DFT results

A defect pair of a Nb dopant on a Hf site and an O-site vacancy (Nb_Hf–V_O) in baddeleyite-type hafnia (Q = -1, S = 1, O site, CN 4, avg. d(O–Hf) = 2.20 Å, ~C1) was studied in HSE, where its net spin magnetization summed over all Hf sites equals 0.11 electrons, its net spin magnetization summed over all Nb sites equals 1.49 electrons and its net spin magnetization summed over all O sites equals 0.40 electrons.